DFT results

r²SCAN+D3(BJ) run on SnTiSSe3 (Cm) (remark: doubtful) finished: density of states within about 0.4 eV of the Fermi level = 0.254 states/eV per atom
r²SCAN+D3(BJ)-ATM run on Y8C3NSe4 (R-3m) finished: density of states within about 0.4 eV of the Fermi level = 0.167 states/eV per atom